First-principles data

Compound	Symmetry	Functional	Result
BiInPd2Ti2	I-42d, no. 122	r²SCAN + spin-orbit coupling	valence-band spin splitting 0.00 meV; conduction-band spin splitting Δc 20 meV; spin-splitting parameter α of the conduction band 0.32 eV Å
K2O5S2	P21/m, no. 11	r²SCAN + spin-orbit coupling	valence-band spin splitting 0.00 meV; valence-band spin-splitting constant 0.00 eV Å; conduction-band spin splitting Δc 0.00 meV; spin-splitting parameter α of the conduction band 0.00 eV Å
ThBrCl3	Cmcm	r²SCAN + spin-orbit coupling	valence-band spin splitting 0.00 meV; valence-band spin-splitting constant 0.00 eV Å; conduction-band spin splitting Δc 0.00 meV; spin-splitting parameter α of the conduction band 0.00 eV Å
La2MoO6	C2/c, no. 15	r²SCAN + spin-orbit coupling	valence-band spin splitting 0.00 meV; valence-band spin-splitting constant 0.00 eV Å; conduction-band spin splitting Δc 0.00 meV; spin-splitting parameter α of the conduction band 0.00 eV Å